Calculated properties

Calculations on a neutral V<sub>Al</sub> center (next to 4 As) in Al<sub>6</sub>PAs<sub>5</sub> (No. 21) (simulation box of 48 atoms) with hybrid DFT (HSE06) yield an average nearest-neighbor outward relaxation at the defect site of -0.056 Å and a maximum displacement of a host atom from its unrelaxed position of 0.104 Å.

Calculations on Ti3W4 (R-3m) with EAM (force field) yield a volume per atom of 16.7 A^3/atom.